Computed values

Task: estimate the DFT (r2SCAN) result for an interface-adjacent H interstitial in the Al2O3/In0.5Ga0.5As(110) heterostructure (0.2 Å into the amorphous Al2O3 from interface 2, the lower (110) face of In0.5Ga0.5As against Al2O3, bonded to 1 As at charge +1, bonded to 1 Al + 1 Ga at charge -1) (remark: one site in one model; one charge is only metastable; includes a wider rearrangement of the stack; the H stays a proton, with its electrons on the stack's own atoms; the same calculation in HSE06 missed its lab check).
Answer: (0/-1) charge transition level above the VBM of In0.5Ga0.5As -0.24 eV